Simulation summary

compound; case; method; remark; log₁₀ of the rate coefficient in cm³ molecule⁻¹ s⁻¹ at 100 °C in the high-pressure limit; log₁₀ of the rate coefficient in cm³ molecule⁻¹ s⁻¹ at 200 °C in the high-pressure limit; log₁₀ of the rate coefficient in cm³ molecule⁻¹ s⁻¹ at 300 °C in the high-pressure limit; log₁₀ of the rate coefficient in cm³ molecule⁻¹ s⁻¹ at 400 °C in the high-pressure limit
gas-phase reaction BCl3 + CH3CH(CH3)OH → BCl2OCH(CH3)2 + HCl; -; transition-state theory with Eckart tunneling on r2SCAN-D4//ωB97X-D3(BJ); the same calculation in ωB97M-V missed its lab check on rates; -15.5; -15.4; -15.3; -15.2
gas-phase oxidative addition Ru(acac)2(CO) + NH3 → RuH(acac)2(NH2)(CO); acac: acetylacetonate; transition-state theory with Eckart tunneling on PW6B95-D3(BJ)//ωB97X-D3(BJ); "the same calculation in ωB97M-V missed its lab check on rates; may be far slower at low pressure; the pair may be trapped as a complex"; -42.5; -36.3; -32.2; -29.3
vapor-phase H2 addition to MoOCl3 producing MoH(OH)Cl3; -; transition-state theory with Eckart tunneling on PW6B95-D3(BJ)//ωB97X-D3(BJ); "not checked against measurements; may be far slower at low pressure"; -34.8; -30.2; -27.2; -25.0
SiHCl3 + CF3 → SiCl3 + CHF3 (abstraction, gas phase); -; transition-state theory with Eckart tunneling on r2SCAN-D4//ωB97X-D3(BJ); -; -14.4; -14.2; -14.1; -14.0
gas-phase reaction MoO2Br2 + cyclo[CH2SiH2CH2SiH2] → MoO2(CH2SiH2CH2SiH2Br)Br; "second reactant: a molecular model of a carbosilane ring of two Si; surface modeled: a low-k organosilicate"; transition-state theory with Eckart tunneling on PW6B95-D3(BJ)//ωB97X-D3(BJ); not checked against measurements; -31.4; -28.0; -25.8; -24.2
silyl-transfer reaction GeH4 + Si2H6 → GeH3SiH3 + SiH4 in the gas phase; -; transition-state theory with Eckart tunneling on r2SCAN-D4//ωB97X-D3(BJ); not checked against measurements; -52.1; -43.7; -38.1; -34.2
gas-phase reaction Si(CH3)3(NHSi(CH3)3) + HOSiH2OSiH2OH → Si(CH3)3(OSiH2OSiH2OH) + Si(CH3)3(NH2); "path: proton relay through the neighboring OH; second reactant: a molecular model of a pair of neighbouring silanols; surface modeled: silica"; transition-state theory with Eckart tunneling on PBE0-D3(BJ)//ωB97X-D3(BJ); "not checked against measurements; the direct proton transfer may be lower; part of the path wasn't followed, so the barrier may be higher"; -25.9; -24.3; -23.3; -22.5
abstraction Ga(C2H5)3(g) + H(g) → Ga(C2H4)(C2H5)2(g) + H2(g); -; transition-state theory with Eckart tunneling on r2SCAN-D4//ωB97X-D3(BJ); -; -9.5; -9.7; -9.8; -9.9
the gas-phase oxidative addition Co(CO)3 + SiH2Cl2 → Co(SiH2Cl)Cl(CO)3; -; transition-state theory with Eckart tunneling on PW6B95-D3(BJ)//ωB97X-D3(BJ); "the same calculation in ωB97M-V missed its lab check on rates; may be far slower at low pressure"; -15.8; -15.6; -15.4; -15.3
gas-phase abstraction Ru(cymene)(tmm) + H → Ru(cyclo[C(C(CH3)2)CHCHC(CH3)CHCH])(tmm) + H2; cymene: p-cymene, tmm: trimethylenemethane; transition-state theory with Eckart tunneling on ωB97M-V//ωB97X-D3(BJ); not checked against measurements; -13.2; -12.7; -12.3; -12.0
TiCl4 + SiCl3 → TiCl3 + SiCl4 (abstraction, gas phase); -; transition-state theory with Eckart tunneling on PW6B95-D3(BJ)//ωB97X-D3(BJ); "not checked against measurements; overstated, as the saddle lies below the reactants"; -14.0; -14.3; -14.4; -14.5
gas-phase reaction Si(CH3)2(N(CH3)2)2 + SiH(NH2)3 → SiH(CH3)2(N(CH3)2) + Si(NH2)3(N(CH3)2); "second reactant: a molecular model of a hydride on nitride; surface modeled: silicon nitride"; transition-state theory with Eckart tunneling on PBE0-D3(BJ)//ωB97X-D3(BJ); not checked against measurements; -29.6; -26.9; -25.2; -23.9
gas-phase reaction Si(CH3)3(NHSi(CH3)3) + SiF(OH)(OSiH3)2 → Si(CH3)3(OSiF(OSiH3)2) + Si(CH3)3(NH2); "second reactant: a molecular model of a silanol beside a fluoride; surface modeled: silica"; transition-state theory with Eckart tunneling on PW6B95-D3(BJ)//ωB97X-D3(BJ); not checked against measurements; -25.6; -24.1; -23.1; -22.5
gas-phase reaction Pt(CH2CHCH2)2 + HCl → Pt(CH2CHCH2)Cl + CH3CHCH2; -; transition-state theory with Eckart tunneling on PBE0-D3(BJ)//ωB97X-D3(BJ); "the same calculation in ωB97M-V missed its lab check on rates; a lower saddle may exist"; -22.0; -20.1; -18.8; -17.9
gas-phase reaction Hf(MeCp)2(CH3)2 + SiH3OH → Hf(OSiH3)(MeCp)(CH3)2 + MeCpH; "second reactant: a molecular model of a lone silanol, in its smallest model; surface modeled: silica; MeCpH: 1-methylcyclopentadiene"; transition-state theory with Eckart tunneling on PBE0-D3(BJ)//ωB97X-D3(BJ); "not checked against measurements; part of the path wasn't followed, so the barrier may be higher"; -22.6; -21.1; -20.1; -19.3
the gas-phase silylation WBr5 + Si2H6 → W(SiH3)Br4 + SiH3Br; -; transition-state theory with Eckart tunneling on ωB97M-V//ωB97X-D3(BJ); "not checked against measurements; strong spin-orbit coupling is left out"; -31.6; -28.2; -26.0; -24.4
gas-phase protolysis Ru(CH3)Cp(CO)2 + HCl → RuCpCl(CO)2 + CH4; -; transition-state theory with Eckart tunneling on PW6B95-D3(BJ)//ωB97X-D3(BJ); "the same calculation in ωB97M-V missed its lab check on rates; one step's saddle wasn't found in DFT"; -24.9; -22.4; -20.8; -19.6
silyl-transfer reaction MoCl5 + SiH2Cl2 → Mo(SiHCl2)Cl4 + HCl in the gas phase; -; transition-state theory with Eckart tunneling on r2SCAN-D4//ωB97X-D3(BJ) (ωB97X-V for some structures); not checked against measurements; -26.8; -24.3; -22.6; -21.5
gas-phase reaction SiH2I2 + N2H4 → SiH2INHNH2 + HI; -; transition-state theory with Eckart tunneling on PBE0-D3(BJ)//ωB97X-D3(BJ); the same calculation in ωB97M-V missed its lab check on rates; -15.0; -14.9; -14.8; -14.7
gas-phase ligand exchange IrCp(CO)2 + AlCl3 → IrCl(CO)2 + AlCpCl2; -; transition-state theory with Eckart tunneling on ωB97M-V//ωB97X-D3(BJ); "not checked against measurements; in ωB97M-V at 300 °C it's limited by the products' separation, so only an upper bound; one step's saddle wasn't found in DFT; the pair may be trapped as a complex"; -29.6; -25.0; -22.0; -19.8
the gas-phase ligand exchange NbCl5 + AlH3 → NbHCl4 + AlH2Cl; -; transition-state theory with Eckart tunneling on PW6B95-D3(BJ)//ωB97X-D3(BJ); "not checked against measurements; in ωB97M-V at 300 °C it's limited by collisions, so only an upper bound; overstated, as the saddle lies below the reactants"; -9.4; -9.3; -9.3; -9.2
the gas-phase silylation Ir(acac)(cod) + Si2H6 → Ir(SiH3)(cod) + SiH3OC(CH3)(CHC(CH3)(O)); acac: acetylacetonate, cod: 1,5-cyclooctadiene; transition-state theory with Eckart tunneling on ωB97M-V//ωB97X-D3(BJ); "not checked against measurements; a far lower saddle may exist"; -23.8; -20.9; -19.7; -19.0
gas-phase reaction HfCpCl3 + SiCl(OSiH3)3 → HfCl4 + Si(OSiH3)3(cyclo[CHCHCHCHCH]); "second reactant: a molecular model of a chloride; surface modeled: silica"; transition-state theory with Eckart tunneling on PW6B95-D3(BJ)//ωB97X-D3(BJ); not checked against measurements; -44.0; -38.6; -35.0; -32.4
exchange reaction HfI4(g) + Al(CH3)3(g) → Hf(CH3)I3(g) + Al(CH3)2I(g); -; transition-state theory with Eckart tunneling on PBE0-D3(BJ)//ωB97X-D3(BJ); "not checked against measurements; a lower saddle may exist; one step's saddle wasn't found in DFT; overstated, as the saddle lies below the reactants"; -15.4; -15.2; -15.0; -14.8